With LDA, we obtain for Cu4BiAs2PS4 (Pm, no. 6) (remark: doubtful: it includes the strain energy of another functional's geometry) an energy of mixing from Cu4BiAs3S4 and Cu4BiP3S4 in the Pm structure of 1.729 meV/atom.